Calculated properties

We ran r2SCAN+rVV10 on RbSrAu2Sb2 (rubidium strontium gold antimonide) [P-6m2] and found that its E_f is -0.72 eV atom⁻¹.

In the lab, Ca3Al2As4 (C2/c) shows a density of 3.71 g/cm³ (X-ray density, X-ray diffraction). We ran r2SCAN+rVV10 on Ca3Al2As4 (calcium aluminum arsenide) [C2/c] and found that its density is 3.66 g/cm3, its formation energy ΔEcp relative to the most competing phases is -23 meV atom⁻¹ and its cohesion energy is 4.08 eV atom⁻¹.

We ran r2SCAN+rVV10 on AlSeF [P-6m2] and found that its calculated Kane energy at the minimum direct band gap is 0.16 eV.

We ran r2SCAN+D4 on Ga(NH3)F2 [P1] and found that its density is 2.72 g/cm3 and its formation energy ΔEcp relative to the most competing phases is 92 meV atom⁻¹.

When ZrHSe [P-6m2] is calculated with r2SCAN+rVV10, the lowest principal plasma energy is 5.53 eV, the solar-weighted absorptance of a planar surface is 42 %, the localized surface plasmon resonance quality factor −ε1/ε2 at 1064 nm is 4.12, the power reflection coefficient at 1064 nm is 91 %, the daylight transmittance at a film thickness of 10 nm is 52 % and the 1064 nm reflectivity contrast between light polarizations is 3 points.

We ran DFT (PBEsol) on NbZn2Ga intermetallic [P4/mmm] and found that its resistivity ρ at 300 K is 6.9 uOhm cm.

When KGeTe [Cmcm] (wavelength: 633, thickness: 10) is calculated with DFT (PBEsol), the lowest principal plasma energy is 0.83 eV, the power reflection coefficient at 633 nm is 23 %, the localized surface plasmon resonance quality factor −ε1/ε2 at 633 nm is 0.00, the L* is 57, the a* value is -5 and the b* value is 8.

We ran r2SCAN meta-GGA on SeIBr2 [Imm2] (wavelength: 633, thickness: 10) and found that its 633 nm reflectivity contrast between light polarizations is 68 points.

We ran HSE06 hybrid DFT on ScAl3(BO3)4 [R32] and found that its calculated bandgap is 5.89 eV.

We ran the Bethe-Salpeter equation (on r2SCAN's bands) on Cs2TiO3 (cesium titanium oxide) [Cmce] (gap: G0W0) and found that its BSE binding energy of the lowest singlet exciton is 1.870 eV, its splitting between the lowest singlet and the first non-dark singlet is 0.000 meV and its energy of the lowest singlet exciton relative to the lowest triplet is 183.2 meV.

We ran r2SCAN meta-GGA on Y3Al7C7 (yttrium aluminum carbide) [P-3] and found that its E_f is -0.37 eV atom⁻¹.

When cubic perovskite BaBiO3 is calculated with r2SCAN, for the best-conducting or the mean polarisation, the interband onset energy (interband ε₂ = 1, best-conducting or average polarisation) is 2.73 eV and the lowest plasmon energy ħω_p (highest-conductivity or averaged polarization) is 1.80 eV.

When BaCd3Ge2 (barium cadmium germanide) [P6/mmm] is calculated with r2SCAN, from the optical spectrum, the Drude plasma frequency is 5.05 eV.

We ran HSE06 hybrid DFT on Cs2Ag2ZrTe4 (cesium silver zirconium telluride) [C222] and found that its calculated bandgap is 2.07 eV.

We ran r2SCAN meta-GGA on MgIn2Se4 [P21/m] and found that its optical dielectric constant calculated with r2SCAN is 6.37.

When SrPdP [P-6m2] is calculated with anisotropic Eliashberg theory in PBEsol, the Tc (aniso. Eliashberg) is 0.7 K.

We ran r2SCAN meta-GGA on Nb5Ge3 [I4/mcm] and found that its degree of current spin polarization (negative when minority-spin dominated) is 0.0 %, its smallest principal plasma frequency is 2.75 eV, its largest plasma energy ħω_p along any direction is 2.79 eV, its ρ0λ is 22.8 10⁻¹⁶ Ω m², its best-axis ρλ product is 21.3 10⁻¹⁶ Ω m² and its resistivity–mean free path product along the least favorable axis is 26.3 10⁻¹⁶ Ω m².

When Ba2PdHg intermetallic [Amm2] is calculated with r2SCAN meta-GGA, the magnetization M is 0.00 Bohr magnetons per atom.

When SnGe3Te4 [R3m] is calculated with r2SCAN+rVV10, the calculated min. direct gap is 0.09 eV.

We ran HSE06 hybrid DFT on ThZnP2 (thorium zinc phosphide) [P3m1] and found that its magnetization M is 0.00 Bohr magnetons per atom.

When Tl2MgSe2 (thallium magnesium selenide) [P-4m2] is calculated with r2SCAN+rVV10, the magnetization M is 0.00 Bohr magnetons per atom.

We ran an optimally tuned hybrid (PBE-based) on SO2 [Aea2] and found that its calculated band gap indirectness (E_dir − Eg) from the optimally tuned hybrid is 0.82 eV, its SR exact-exchange weight from optimal tuning is 40.7 % and its spread of the Wannier function used for tuning is 2.34 Å².

We ran a calculation of effective masses (r2SCAN on HSE06's structure, without spin-orbit coupling) on CaSn2N2 (calcium tin nitride) [P-3m1] and found that its hole effective mass in the lightest direction is 0.22 m₀, its largest principal effective mass of holes is 2.40 m₀, its splitting between the top two valence bands at the VBM is 1.22 eV, its minimum interband spacing to the next-higher band over near-edge electron states is 0.17 eV, its smallest energy separation to the next band among states near the valence band maximum is 1.12 eV and its larger of the average electron and hole effective masses in r2SCAN is 0.87 m₀.

When BiAlBr6 (bismuth aluminum bromide) [P-1] is calculated with r2SCAN+rVV10, the CBM effective mass is 0.95 m₀.